First-principles data

Task: estimate the HSE06 on r2SCAN geometries result for an O atom (bonded to 3 In; 2.33 Å from the defect) at interstitial H (charge -1; as H on metal; nearest metals Ga at 1.6 Å, In at 2.3 Å, In at 3.0 Å, Ga at 3.4 Å and In at 3.5 Å) in a-InGaO (In:Ga = 3:1) (remark: such values missed their lab check; a learned potential made the glass; usually not the lowest form at this charge; includes a lasting rearrangement of the glass).
Answer: oxygen-17 quadrupolar coupling C_Q 6.53 MHz

Q: What does HSE06 on r2SCAN geometries give for an O atom (bonded to 2 Ga and 1 Zn at 1.82 to 1.93 Å) in amorphous Ga-Zn oxide (Ga:Zn = 1:2) (defect-free, quenched sample 6) (remark: such values missed their lab check; a learned potential made the glass)?
A: The oxygen-17 quadrupolar coupling C_Q is 5.44 MHz.

Task: estimate the HSE06 on r2SCAN geometries result for an O atom (bonded to 3 In; 3.85 Å from the defect) at interstitial H (charge +1; as a hydroxyl; nearest metals Zn at 2.4 Å, Zn at 2.5 Å, In at 2.6 Å, Ga at 2.6 Å and Ga at 2.8 Å) in amorphous InGaZnO_x (In/Ga/Zn molar ratio 4/1/1) (remark: such values missed their lab check; a learned potential made the glass).
Answer: oxygen-17 quadrupolar coupling C_Q 5.33 MHz

Task: estimate the LAK on r2SCAN geometries result for an O atom (neighbours Ga at 1.90 Å (which has 4 O), Ga at 1.90 Å (4 O), Ga at 2.01 Å (5 O), Zn at 2.22 Å (5 O); 2.72 Å from the defect) at an O vacancy (charge +2; the missing O was bonded to 2 Ga and 1 Zn; nearest metals Zn at 2.4 Å, Ga at 2.5 Å, Ga at 2.8 Å, Ga at 2.9 Å and Zn at 3.3 Å) in amorphous Ga-Zn oxide (Ga:Zn = 2:1) (remark: such values missed their lab check; a learned potential made the glass).
Answer: oxygen-17 quadrupolar coupling C_Q 4.32 MHz and quadrupole asymmetry parameter η 0.35

Task: estimate the LAK on r2SCAN geometries result for an O atom (bonded to 1 In and 3 Zn; 2.99 Å from the defect) at an O vacancy holding two H (charge 0; as two H on metals; the missing O was bonded to 2 In and 1 Zn; nearest metals Zn at 1.8 Å, In at 1.9 Å, In at 2.4 Å, In at 3.1 Å and Zn at 3.6 Å) in a-InZnO (In:Zn = 1:2) (remark: such values missed their lab check; a learned potential made the glass).
Answer: oxygen-17 quadrupolar coupling C_Q 2.68 MHz

Task: estimate the HSE06 on r2SCAN geometries result for an O atom (bonded to 3 In and 1 Zn; 3.22 Å from the defect) at an O vacancy (charge 0; the missing O was bonded to 3 In; nearest metals In at 1.6 Å, In at 1.7 Å, In at 2.0 Å and In at 3.8 Å) in a-InZnO (In:Zn = 5:1) (remark: such values missed their lab check; a learned potential made the glass).
Answer: oxygen-17 quadrupolar coupling C_Q 0.79 MHz

Q: What does HSE06 on r2SCAN geometries give for an O atom (bonded to 2 In and 2 Zn at 1.88 to 2.48 Å) in amorphous InGaZnO_x (In/Ga/Zn molar ratio 3/2/1) (defect-free, melt-quenched sample 5) (remark: such values missed their lab check; a learned potential made the glass; the sign means little, as η is near 1)?
A: The oxygen-17 quadrupolar coupling C_Q is -1.47 MHz.

Task: estimate the r2SCAN result for an O atom (bonded to 1 In and 2 Ga; 3.45 Å from the defect) at an O vacancy (charge 0; the missing O was bonded to 3 In; nearest metals In at 1.6 Å, In at 1.9 Å, In at 2.3 Å, In at 3.3 Å and In at 3.5 Å) in a-InGaO (In:Ga = 2:1) (remark: such values missed their lab check; a learned potential made the glass).
Answer: oxygen-17 quadrupolar coupling C_Q 4.36 MHz and quadrupole asymmetry parameter η 0.61

Q: What does r2SCAN give for an O atom (bonded to 1 In and 3 Zn; 3.44 Å from the defect) at an O vacancy with one H 2.6 Å away (charge -1; as H on metal; the missing O was bonded to 3 In and 1 Zn; the metals nearest to the vacant site are In at 1.8 Å, Zn at 2.3 Å, In at 2.3 Å, In at 2.6 Å and Zn at 2.8 Å) in amorphous InGaZnO_x (In/Ga/Zn molar ratio 2/1/3) (remark: such values missed their lab check; a learned potential made the glass; it may ionize in a larger cell; metals trap two of the electrons, and in HSE06 such forms are almost never as stable as charge +1)?
A: The oxygen-17 quadrupolar coupling C_Q is 2.54 MHz and the quadrupole asymmetry parameter η is 0.46.

Q: What does LAK on r2SCAN geometries give for an O atom (bonded to 2 Ga and 1 Zn; 3.39 Å from the defect) at an O vacancy (charge 0; the missing O was bonded to 1 Ga and 2 Zn; nearest metals Ga at 1.5 Å, Zn at 1.6 Å, Zn at 2.5 Å, Ga at 3.2 Å and Ga at 3.5 Å) in amorphous Ga-Zn oxide (Ga:Zn = 5:1) (remark: such values missed their lab check; a learned potential made the glass)?
A: The oxygen-17 quadrupolar coupling C_Q is 5.48 MHz.

Task: estimate the HSE06 on r2SCAN geometries result for an O atom (bonded to 4 In; 3.22 Å from the defect) at an O vacancy (charge +2; the missing O was bonded to 3 In; nearest metals In at 2.0 Å, In at 2.1 Å, In at 2.2 Å, In at 3.4 Å and In at 3.6 Å) in am-In2O3 (remark: such values missed their lab check; a learned potential made the glass; the sign means little, as η is near 1).
Answer: oxygen-17 quadrupolar coupling C_Q -2.88 MHz

Task: estimate the HSE06 on r2SCAN geometries result for an O atom (bonded to 3 Ga; 3.48 Å from the defect) at interstitial H (charge -1; as H on metal; nearest metals Ga at 1.5 Å, Ga at 2.2 Å, Ga at 2.7 Å, Ga at 2.8 Å and Ga at 2.9 Å) in am-Ga2O3 (remark: such values missed their lab check; a learned potential made the glass; usually not the lowest form at this charge).
Answer: oxygen-17 quadrupolar coupling C_Q 5.59 MHz

Q: What does HSE06 on r2SCAN geometries give for an O atom (bonded to 1 Ga and 3 Zn; 2.94 Å from the defect) at interstitial H (charge +1; as a hydroxyl; nearest metals Zn at 2.5 Å, Zn at 2.5 Å, Zn at 2.6 Å, Zn at 2.8 Å and Zn at 2.9 Å) in a-GaZnO (Ga:Zn = 1:5) (remark: such values missed their lab check; a learned potential made the glass; includes a lasting rearrangement of the glass)?
A: The oxygen-17 quadrupolar coupling C_Q is -3.21 MHz.

Q: What does HSE06 on r2SCAN geometries give for an O atom (bonded to 2 In and 1 Ga; 2.46 Å from the defect) at an O vacancy holding one H (charge -1; as H on metal; the missing O was bonded to 3 In and 1 Ga; nearest metals Ga at 2.0 Å, In at 2.3 Å, In at 2.3 Å, In at 2.4 Å and Ga at 2.8 Å) in amorphous InGaZnO_x (In/Ga/Zn molar ratio 2/3/1) (remark: such values missed their lab check; a learned potential made the glass; it may ionize in a larger cell; metals trap two of the electrons, and in HSE06 such forms are almost never as stable as charge +1; includes a lasting rearrangement of the glass; the sign means little, as η is near 1)?
A: The oxygen-17 quadrupolar coupling C_Q is -2.43 MHz.

Q: What does r2SCAN give for an O atom (bonded to 2 In and 1 Ga at 1.84 to 2.24 Å) in amorphous In-Ga-Zn oxide (In:Ga:Zn = 10:1:1) (defect-free, quenched sample 7) (remark: such values missed their lab check; a learned potential made the glass)?
A: The oxygen-17 quadrupolar coupling C_Q is 5.01 MHz and the quadrupole asymmetry parameter η is 0.59.

Q: What does LAK on r2SCAN geometries give for an O atom (of a hydroxyl; neighbours Ga at 2.00 Å (which has 5 O), In at 2.38 Å (6 O); H at 0.966 Å; 0.97 Å from the defect) at interstitial H (charge -1; as a hydroxyl; nearest metals Ga at 2.4 Å, Ga at 2.7 Å, Ga at 2.7 Å, In at 2.7 Å and In at 2.8 Å) in amorphous InGaZnO_x (In/Ga/Zn molar ratio 1/3/2) (remark: such values missed their lab check; a learned potential made the glass; metals trap two of the electrons, and in HSE06 such forms are almost never as stable as charge +1)?
A: The oxygen-17 quadrupolar coupling C_Q is -7.25 MHz and the quadrupole asymmetry parameter η is 0.25.

Q: What does HSE06 on r2SCAN geometries give for an O atom (bonded to 1 In, 1 Ga and 2 Zn; 2.89 Å from the defect) at interstitial H (charge -1; as a hydroxyl; nearest metals Zn at 2.6 Å, Zn at 2.6 Å, Zn at 2.6 Å, Ga at 2.6 Å and Zn at 2.8 Å) in amorphous InGaZnO_x (In/Ga/Zn molar ratio 1/3/6) (remark: such values missed their lab check; a learned potential made the glass; it may ionize in a larger cell; metals trap two of the electrons, and in HSE06 such forms are almost never as stable as charge +1; includes a lasting rearrangement of the glass)?
A: The oxygen-17 quadrupolar coupling C_Q is 2.18 MHz.

Task: estimate the r2SCAN result for an O atom (bonded to 3 In and 1 Zn; 3.26 Å from the defect) at interstitial H (charge +1; as a hydroxyl; nearest metals Zn at 2.3 Å, Zn at 2.4 Å, Zn at 2.6 Å, In at 2.8 Å and Zn at 3.0 Å) in amorphous InGaZnO_x (In/Ga/Zn molar ratio 5/1/3) (remark: such values missed their lab check; a learned potential made the glass).
Answer: oxygen-17 quadrupolar coupling C_Q -2.50 MHz and quadrupole asymmetry parameter η 0.50

Q: What does HSE06 on r2SCAN geometries give for an O atom (bonded to 3 In and 1 Ga; 2.79 Å from the defect) at interstitial H (charge -1; as a hydroxyl; nearest metals Ga at 2.4 Å, In at 2.5 Å, In at 2.6 Å, Ga at 3.1 Å and In at 3.2 Å) in a-InGaO (In:Ga = 1:1) (remark: such values missed their lab check; a learned potential made the glass; metals trap two of the electrons, and in HSE06 such forms are almost never as stable as charge +1; includes a lasting rearrangement of the glass)?
A: The oxygen-17 quadrupolar coupling C_Q is 2.69 MHz.

Q: What does r2SCAN give for an O atom (bonded to 2 In and 2 Zn; 2.39 Å from the defect) at an O vacancy with one H 4.2 Å away (charge -1; as H on metal; the missing O was bonded to 1 In and 3 Zn; the metals nearest to the vacant site are Ga at 1.5 Å, In at 1.8 Å, Zn at 2.5 Å, Zn at 2.6 Å and Zn at 3.3 Å) in amorphous In-Ga-Zn oxide (In:Ga:Zn = 1:1:4) (remark: such values missed their lab check; a learned potential made the glass; metals trap two of the electrons, and in HSE06 such forms are almost never as stable as charge +1)?
A: The oxygen-17 quadrupolar coupling C_Q is -3.67 MHz and the quadrupole asymmetry parameter η is 0.51.

Q: What does LAK on r2SCAN geometries give for an O atom (bonded to 2 In and 1 Ga; 3.74 Å from the defect) at interstitial H (charge -1; as a hydroxyl; nearest metals Ga at 2.5 Å, Ga at 2.5 Å, Ga at 2.7 Å, Ga at 2.9 Å and Zn at 2.9 Å) in amorphous InGaZnO_x (In/Ga/Zn molar ratio 1/4/1) (remark: such values missed their lab check; a learned potential made the glass; metals trap two of the electrons, and in HSE06 such forms are almost never as stable as charge +1; includes a lasting rearrangement of the glass)?
A: The oxygen-17 quadrupolar coupling C_Q is 5.74 MHz.

Q: What does r2SCAN give for an O atom (neighbours Ga at 1.89 Å (which has 4 O), In at 2.14 Å (5 O), In at 2.15 Å (5 O); 2.33 Å from the defect) at an O vacancy with one H 3.7 Å away (charge -1; as H on metal; the missing O was bonded to 1 In, 1 Ga and 1 Zn; the metals nearest to the vacant site are In at 2.2 Å, In at 2.6 Å, Ga at 3.3 Å, Zn at 3.6 Å and Ga at 3.8 Å) in amorphous InGaZnO_x (In/Ga/Zn molar ratio 2/1/1) (remark: such values missed their lab check; a learned potential made the glass; it may ionize in a larger cell; metals trap two of the electrons, and in HSE06 such forms are almost never as stable as charge +1; includes a lasting rearrangement of the glass)?
A: The oxygen-17 quadrupolar coupling C_Q is 5.97 MHz and the quadrupole asymmetry parameter η is 0.45.

Q: What does HSE06 on r2SCAN geometries give for an O atom (bonded to 1 In and 3 Zn; 3.01 Å from the defect) at interstitial H (charge -1; as H on metal; nearest metals Zn at 1.7 Å, In at 1.9 Å, Zn at 2.2 Å, Zn at 3.3 Å and Zn at 3.3 Å) in amorphous InGaZnO_x (In/Ga/Zn molar ratio 5/1/6) (remark: such values missed their lab check; a learned potential made the glass; usually not the lowest form at this charge)?
A: The oxygen-17 quadrupolar coupling C_Q is -1.06 MHz.

Q: What does LAK on r2SCAN geometries give for an O atom (bonded to 1 Ga and 2 Zn; 3.98 Å from the defect) at an O vacancy (charge +2; the missing O was bonded to 2 Ga and 1 Zn; nearest metals Ga at 3.0 Å, Zn at 3.0 Å, Ga at 3.0 Å, Ga at 3.0 Å and Ga at 3.7 Å) in amorphous Ga-Zn oxide (Ga:Zn = 1:1) (remark: such values missed their lab check; a learned potential made the glass; includes a lasting rearrangement of the glass)?
A: The oxygen-17 quadrupolar coupling C_Q is 4.22 MHz.